[r2SCAN meta-GGA] Ca2 O6 Ru1 Ti1 (space group I4/m): electronic DOS g(E_F) = 0.247 states/eV per atom, spin polarisation of the electronic states near the Fermi level = -100 %, max. atomic spin moment m_s = 1.118 μ_B
[DFT (PBE)] Ag1 Ga1 S1 Se1 (space group C2), I212121 order: lattice parameter a = 8.357 Å, b-axis lattice constant = 10.99 Å, cell parameter along the c axis = 5.823 Å, ρ_calc = 4.998 g/cc, average nearest-neighbor distance ⟨d_NN⟩ = 2.427 Å